Y5Al in C2/m, no. 12 (gap: HSE06, wavelength: 365, period: 100, width: 30, height: 150) was studied in Meep, on r2SCAN+rVV10, where its wire-grid extinction ratio at 365 nm equals 23.0 dB and its wire-grid transmittance at 365 nm equals 66 %.
The (011) surface of Na4Sn2Bi5 in P2/m was studied in r2SCAN+rVV10, where its surface energy equals 0.4 J/m².
a Hf2Ni3As3(101) slab in Pnma, no. 62 (spin-restricted) was studied in r2SCAN meta-GGA (remark: perhaps lowered by a distortion), where its surface energy equals 1.5 J/m².
TaVGeC in P-3m1, no. 164 was studied in r2SCAN meta-GGA, where its density equals 10.12 g/cm³, its energy above competing phases equals 38 meV/atom, its cohesive energy equals 6.54 eV/atom and its states at Fermi level equals 0.49 per eV per atom.
RbO3 in P2_1/c, no. 14 was studied in r2SCAN+U, where its net magnetic moment equals 0.0 μB per atom.
LiGe3SbTe5 in R3m, no. 160 (temperature: 600) was studied in a constant relaxation time in r2SCAN with spin-orbit coupling, where its Seebeck coefficient without doping at 600 K equals 41 μV/K.
Measurements on GaAs (F-43m) find a band gap of 1.42 eV (300 K, bulk). GaAs was studied in DD-r2SCANH with spin-orbit coupling, where its calculated band gap equals 1.3 eV.
LaCoSiN in P4/nmm, no. 129 was studied in r2SCAN meta-GGA, where its net magnetic moment equals 0.0 μB per atom.